DFT-HSE06 predicts that the complex formed by a F atom occupying an O lattice site and a B atom occupying a Si lattice site in quartz (silicon(IV) oxide) (P3$_2$21) (charge -1, spin 1/2, about C1 symmetry, nucleus: O with 2 Si at 1.59 to 1.65 Å, 1.65 Å from the atom with the most spin) (remark: this charge is never the stable one) has a principal component of A(¹⁷O) with the smallest absolute value of -113 MHz, a principal component of A(¹⁷O) with the second-largest magnitude of -114 MHz, a ¹⁷O A-tensor eigenvalue of largest magnitude of -149 MHz and a core contribution to the ¹⁷O Fermi contact term of 7.26 MHz. DFT-HSE06 gives the N interstitial in baddeleyite (zirconium oxide) (charge 0, spin 1/2, about C1 symmetry, nucleus: O with 3 Zr at 2.05 to 2.13 Å, 3.68 Å from the atom with the most spin) (remark: this charge is never the stable one) a principal component of A(¹⁷O) with the smallest absolute value of -0.94 MHz, a principal component of A(¹⁷O) with the second-largest magnitude of -1.06 MHz, a ¹⁷O A-tensor eigenvalue of largest magnitude of -5.80 MHz and a core contribution to the ¹⁷O Fermi contact term of 1.14 MHz.